DFT results

compound; system; functional; minimum C–O interatomic distance in charge state -2 [Å]
t-zirconium dioxide; C_i center; HSE06 hybrid DFT; 1.41